crystal  space group  case  theory  theoretical band gap [eV]
MgCd₂STe₂  Imm2, orthorhombic  +3% biaxial strain parallel to (100), zero out-of-plane strain  HSE06@PBE  1.29
GaBP₂  P-4m2, tetragonal  -  GW (G0W0 from PBEsol)  1.10